DFT results

At the PBE0-D4//rev-vdW-DF2 level, solid Ga2(C11H24Te2)Cl6 (C11H24Te2 has SMILES CC(C)(C)[Te]CCC[Te]C(C)(C)C) (molecular solid, P-1, 2 f.u. per primitive cell) (remark: the same calculation in rev-vdW-DF2 missed its lab check on differences between like compounds; melting and decomposition are ignored; this method overstates metal-organics' vapor pressures, on average over tenfold) shows a log10 of the vapor pressure in Pa (25 °C) of -13.7, a log10 of the vapor pressure in Pa (275 °C) of 1.0, a log10 of the vapor pressure in Pa (325 °C) of 2.4, a log10 of the vapor pressure in Pa (375 °C) of 3.6 and a sublimation temperature at a vapor pressure of 1 Torr of 588 K. At the r2SCAN-D4//rev-vdW-DF2 level, WOCl4 in solid form (chain structure, space group I4, 1 formula unit per primitive cell) (remark: the same calculation in rev-vdW-DF2 missed its lab check on differences between like compounds; melting and decomposition are ignored) shows a log10 of the vapor pressure in Pa (25 °C) of -0.8, a log10 of the vapor pressure in Pa (75 °C) of 1.6, a log10 of the vapor pressure in Pa (125 °C) of 3.3, a log10 of the vapor pressure in Pa (175 °C) of 4.6 and a sublimation temperature at a vapor pressure of 1 Torr of 363 K. According to r2SCAN+rVV10//rev-vdW-DF2, solid Zr(C6H10NO2)2(OtBu)2 (C6H10NO2 has SMILES CC([O-])=CC(=O)N(C)C) (molecular solid, C2/c, 2 f.u. per primitive cell, assumed isostructural with the titanium analogue) (remark: the same calculation in rev-vdW-DF2 missed its lab check on differences between like compounds; melting and decomposition are ignored) has a log10 of the vapor pressure in Pa (25 °C) of -5.9, a log10 of the vapor pressure in Pa (75 °C) of -1.9, a log10 of the vapor pressure in Pa (125 °C) of 1.0, a log10 of the vapor pressure in Pa (175 °C) of 3.3 and a sublimation temperature at a vapor pressure of 1 Torr of 420 K. At the rev-vdW-DF2 level, solid C3H6Cl6Ge3 (SMILES [Cl][Ge]1([Cl])[CH2][Ge]([Cl])([Cl])[CH2][Ge]([Cl])([Cl])[CH2]1) (molecular solid, P-1, 2 f.u. per primitive cell, assumed isostructural with the silicon analogue) (remark: this method missed its lab check on differences between like compounds; melting and decomposition are ignored; this functional's sublimation energies depend on the pseudopotentials) shows a log10 of the vapor pressure in Pa (25 °C) of -3.1, a log10 of the vapor pressure in Pa (75 °C) of -0.3, a log10 of the vapor pressure in Pa (125 °C) of 1.7, a log10 of the vapor pressure in Pa (175 °C) of 3.3 and a sublimation temperature at a vapor pressure of 1 Torr of 409 K. According to r2SCAN+rVV10//rev-vdW-DF2, solid Ru(C5F5)(C5H5) (C5F5 has SMILES Fc1c(F)c(F)[c-](F)c1F) (molecular solid, P21/m, 2 f.u. per primitive cell, assumed isostructural with the iron analogue) (remark: the same calculation in rev-vdW-DF2 missed its lab check on differences between like compounds; melting and decomposition are ignored) has a log10 of the vapor pressure in Pa (0 °C) of -2.6, a log10 of the vapor pressure in Pa (25 °C) of -1.2, a log10 of the vapor pressure in Pa (50 °C) of 0.1, a log10 of the vapor pressure in Pa (100 °C) of 2.0 and a sublimation temperature at a vapor pressure of 1 Torr of 377 K. According to r2SCAN-D4//rev-vdW-DF2, solid Cu(C7H10F6NO)2 (C7H10F6NO has SMILES CNC(C)CC([O-])(C(F)(F)F)C(F)(F)F) (molecular solid, P2/c, 2 f.u. per primitive cell) (remark: the same calculation in rev-vdW-DF2 missed its lab check on differences between like compounds; melting and decomposition are ignored; this method overstates metal-organics' vapor pressures, on average over tenfold) has a log10 of the vapor pressure in Pa (25 °C) of -2.7, a log10 of the vapor pressure in Pa (100 °C) of 1.1, a log10 of the vapor pressure in Pa (150 °C) of 2.9, a log10 of the vapor pressure in Pa (200 °C) of 4.3 and a sublimation temperature at a vapor pressure of 1 Torr of 400 K. At the rev-vdW-DF2 level, solid C3H9B3Cl3N3 (SMILES CN1B(Cl)N(C)B(Cl)N(C)B1Cl) (molecular solid, P-1, 4 f.u. per primitive cell) (remark: this method missed its lab check on differences between like compounds; melting and decomposition are ignored; this functional's sublimation energies depend on the pseudopotentials) shows a log10 of the vapor pressure in Pa (25 °C) of -1.4, a log10 of the vapor pressure in Pa (50 °C) of -0.1, a log10 of the vapor pressure in Pa (100 °C) of 2.0, a log10 of the vapor pressure in Pa (150 °C) of 3.6 and a sublimation temperature at a vapor pressure of 1 Torr of 377 K. At the rev-vdW-DF2 level, Sc(C5H5)3 in solid form (molecular crystal, space group P212121, 4 formula units per primitive cell, hypothetical packing copied from the Yb analogue) (remark: this method missed its lab check on differences between like compounds; melting and decomposition are ignored; this method overstates metal-organics' vapor pressures, on average over tenfold; this functional's sublimation energies depend on the pseudopotentials) shows a log10 of the vapor pressure in Pa (25 °C) of -4.2, a log10 of the vapor pressure in Pa (125 °C) of 0.7, a log10 of the vapor pressure in Pa (175 °C) of 2.4, a log10 of the vapor pressure in Pa (225 °C) of 3.6 and a sublimation temperature at a vapor pressure of 1 Torr of 440 K. According to rev-vdW-DF2, solid Zn(C9H16NO2)2 (C9H16NO2 has SMILES COCCCN=C(C)C=C(C)[O-]) (molecular solid, P2/c, 2 f.u. per primitive cell) (remark: this method missed its lab check on differences between like compounds; melting and decomposition are ignored; this method overstates metal-organics' vapor pressures, on average over tenfold; a very soft mode may overstate the entropy and pressure; this functional's sublimation energies depend on the pseudopotentials) has a log10 of the vapor pressure in Pa (25 °C) of -7.0, a log10 of the vapor pressure in Pa (125 °C) of 0.3, a log10 of the vapor pressure in Pa (175 °C) of 2.6, a log10 of the vapor pressure in Pa (225 °C) of 4.5 and a sublimation temperature at a vapor pressure of 1 Torr of 436 K. At the PBE0-D4//rev-vdW-DF2 level, solid La2(C4H14NSi2)6 (C4H14NSi2 has SMILES C[SiH](C)[N-][SiH](C)C) (molecular crystal, space group P-1, 2 formula units per primitive cell) (remark: the same calculation in rev-vdW-DF2 missed its lab check on differences between like compounds; melting and decomposition are ignored; this method overstates metal-organics' vapor pressures, on average over tenfold) shows a log10 of the vapor pressure in Pa (25 °C) of -6.1, a log10 of the vapor pressure in Pa (125 °C) of 1.1, a log10 of the vapor pressure in Pa (175 °C) of 3.5, a log10 of the vapor pressure in Pa (225 °C) of 5.3 and a sublimation temperature at a vapor pressure of 1 Torr of 419 K. At the r2SCAN-D4//rev-vdW-DF2 level, solid C4H11ClSi (SMILES C[Si](C)(C)CCl) (molecular crystal, space group Pna21, 4 formula units per primitive cell) (remark: the same calculation in rev-vdW-DF2 missed its lab check on differences between like compounds; melting and decomposition are ignored) shows a log10 of the vapor pressure in Pa (-75 °C) of 1.5, a log10 of the vapor pressure in Pa (-25 °C) of 4.1, a log10 of the vapor pressure in Pa (25 °C) of 5.9 and a sublimation temperature at a vapor pressure of 1 Torr of 208 K. At the PBE0-D4//rev-vdW-DF2 level, WF6 in solid form (molecular crystal, SG Pnma, 4 f.u./primitive cell) (remark: the same calculation in rev-vdW-DF2 missed its lab check on differences between like compounds; melting and decomposition are ignored; the volume may be wrong, to judge by measurements) shows a log10 of the vapor pressure in Pa (-150 °C) of -2.9, a log10 of the vapor pressure in Pa (-100 °C) of 1.8, a log10 of the vapor pressure in Pa (-50 °C) of 4.4, a log10 of the vapor pressure in Pa (25 °C) of 6.6 and a sublimation temperature at a vapor pressure of 1 Torr of 178 K.